DFT results

- sinoite (Si2N2O), Sn_i migration, path: the lowest for long-range travel along one line, charge 0: HSE06 (remark: not checked against measurements) migration energy ΔEm 0.95 eV, activation volume for migration (positive when the barrier increases with pressure) 9.1 Å^3, strain derivative of the migration barrier for biaxial strain in the (001) plane (tensile positive) -119 meV/%, strain derivative of the migration barrier for uniaxial stress along [100] (tensile strain positive) 54 meV/%
- Al3Ti (space group I4/mmm), Al-Ti divacancy, D022 structure: r²SCAN (remark: this method missed its lab check on diffusion in compounds; a lower path may exist; uses lower magnetic states in which it wasn't relaxed) migration energy along the c axis 2.35 eV, c-axis diffusion activation energy Q, E_f + Em, stoichiometric composition at 300 °C 5.80 eV
- diffusion of the O self-interstitial along the Σ5 (210)[001] symmetric tilt grain boundary in rock-salt MgO, q = -2 e: PBEsol (remark: not checked against measurements; no finite-size charge correction) migration energy along [001] 0.10 eV, migration energy along [1-20] 1.63 eV, minimum migration barrier over directions, relative to the bulk value -0.22 eV
- aluminum vacancy on the Al/Zr-terminated (100) surface of Cu3Au-type Al3Zr, without reconstruction, thermodynamically most stable termination: PBEsol (remark: the same calculation in r2SCAN missed its lab check on pure metals' adatoms) migration activation energy 2.61 eV, diffusion activation energy Q = E_f + Em, stoichiometric crystal at 300 °C 4.29 eV
- CoSi (space group P213), Co vacancy: r²SCAN (remark: this method missed its lab check on diffusion in compounds) migration energy ΔEm 3.32 eV, activation energy for diffusion (formation + migration), stoichiometric crystal at 300 °C 4.42 eV
- MoSi2 (space group I4/mmm), Ni migration by the interstitial mechanism: PBEsol on r2SCAN geometries (remark: not checked against measurements) in-plane migration barrier, (001) plane 3.55 eV, upper bound on the migration barrier for three-dimensional diffusion 3.86 eV
- Si vacancy on the Si-terminated (101) surface of MnP-type NiSi, lowest-energy surface reconstruction found within the (1×1) cell: RPBE (remark: the same calculation in r2SCAN missed its lab check on pure metals' adatoms; a lower path may exist; this form of the face wouldn't be stable in equilibrium) energy barrier to migration at right angles to [010] 1.55 eV, activation energy for diffusion perpendicular to [010] (formation + migration), stoichiometric crystal at 300 °C 2.05 eV
- diamond-cubic Ge (space group Fd-3m, No. 227), Ga_i migration, path: the lowest for long-range travel, charge +1: PBEsol migration energy ΔEm 1.07 eV
- Sc vacancy on the Sc-terminated (111) surface of CsCl-type ScAl, without reconstruction, thermodynamically most stable termination: PBEsol (remark: the same calculation in r2SCAN missed its lab check on pure metals' adatoms; this ideal face wouldn't be stable in equilibrium) migration activation energy 1.41 eV, diffusion activation energy Q = E_f + Em, stoichiometric crystal at 300 °C 1.73 eV
- MoC (space group P-6m2, No. 187), vacancy-mediated Al diffusion, replacing molybdenum, with a molybdenum-site vacancy as its partner: PBEsol on r2SCAN geometries (remark: not checked against measurements; activation energies built on it missed their lab check) in-plane migration barrier, (001) plane 2.78 eV, upper bound on the migration barrier for three-dimensional diffusion 3.51 eV, highest saddle-point energy for solute jumps, relative to the most stable solute–vacancy pair 1.06 eV
- HfN (space group Fm-3m, No. 225), Li_i migration: optB86b-vdW on r2SCAN geometries (remark: not checked against measurements) migration barrier in all three dimensions 1.56 eV, E_sol of Li at the highest saddle point (μ_Li = E_bulk) 6.10 eV
- Rh (space group Fm-3m, No. 225), vacancy-mediated Cu diffusion, replacing rhodium, with a rhodium-site vacancy as its partner: r²SCAN (remark: not checked against measurements) migration barrier in all three dimensions 1.65 eV, highest saddle-point energy for solute jumps, relative to the most stable solute–vacancy pair 0.91 eV, Eb(solute–vacancy), with Eb > 0 for attraction 0.03 eV
- diffusion of the Al vacancy in bulk NiAl: PBEsol (remark: the same calculation in r2SCAN missed its lab check) activation barrier for migration 1.91 eV
- Al vacancy on the Al-terminated C15-Al2Lu(111) surface, without reconstruction, thermodynamically most stable termination: r²SCAN (remark: this method missed its lab check on pure metals' adatoms) migration activation energy 0.79 eV, diffusion activation energy Q = E_f + Em, stoichiometric crystal at 300 °C 1.83 eV
- diffusion of the Si vacancy along the coincidence interface of B20 CoSi(001) with Ru(0001), surface cell ratio 5:15, misorientation 11.6°, Ru strain ε1 = 2.5%, ε2 = -1.4%: RPBE (remark: the same calculation in r2SCAN missed its lab check; an idealized interface; not relaxed in its magnetic state; the interface was relaxed in a higher electronic state) migration energy along [100] 1.30 eV, migration energy along [010] 1.30 eV, minimum migration barrier over directions, relative to the bulk value 0.38 eV, migration barrier in the easiest direction minus the bulk's, plus the segregation energy -0.32 eV
- rock-salt TiN (space group Fm-3m), In migration by the vacancy mechanism, path: the lowest for long-range travel, on Ti's site, paired with a vacancy of Ti: PBEsol (remark: not checked against measurements) migration energy ΔEm 3.96 eV
- diffusion of the Al vacancy in bulk CoAl: RPBE (remark: the same calculation in r2SCAN missed its lab check; not relaxed in its magnetic state; a lower path may exist) activation barrier for migration 2.21 eV
- TiSi2 (space group Fddd), Ni migration by the interstitial mechanism, axes a < b < c: r²SCAN (remark: not checked against measurements) migration barrier in all three dimensions 1.88 eV, E_sol of Ni at the highest saddle point (μ_Ni = E_bulk) 2.30 eV
- Hf (space group P63/mmc, No. 194), vacancy-mediated Hf self-diffusion, matrix self-diffusion: RPBE on r2SCAN geometries (remark: not checked against measurements) migration barrier in all three dimensions 0.99 eV
- Si-I, Co_i migration, path: the lowest for long-range travel, charge +1: HSE06 migration energy ΔEm 0.70 eV
- the Al vacancy on Al/Rh-terminated CsCl-type RhAl(110), ideal cut: RPBE (remark: the same calculation in r2SCAN missed its lab check on pure metals' adatoms) migration energy along [001] 1.12 eV, activation energy for diffusion along [001] (formation + migration), stoichiometric crystal at 300 °C 2.71 eV
- titanium adatom on the Si termination of FeB-type TiSi(100), without reconstruction, thermodynamically most stable termination: RPBE (remark: the same calculation in r2SCAN missed its lab check on pure metals' adatoms; uses lower magnetic states in which it wasn't relaxed; this ideal face wouldn't be stable in equilibrium) migration energy along [010] 1.33 eV
- diffusion of the interstitial N in bulk θ-CuAl2: PBEsol (remark: not checked against measurements) activation barrier for migration 1.55 eV
- the Hf adatom on Al/Hf-terminated CrB-type HfAl(111), ideal cut, lowest-energy termination: RPBE (remark: the same calculation in r2SCAN missed its lab check on pure metals' adatoms; its lowest form is Hf on Al's site plus Al adatom; uses lower magnetic states in which it wasn't relaxed) migration energy along [10-1] 0.95 eV, activation energy for diffusion along [10-1] (formation + migration), stoichiometric crystal at 300 °C 2.04 eV, ETS − E(lowest metastable state) on the migration path along [10-1] 0.74 eV, saddle-point energy for hopping along [10-1], referenced to the unreconstructed defect 0.74 eV